First-principles data

monoclinic Sc3SbS6 [C2/m] / r2SCAN+rVV10 / formation energy per atom -1.69 eV per atom
rhombohedral Y3AlO6 [R-3] / G0W0@r2SCAN / theoretical G₀W₀ gap 6.99 eV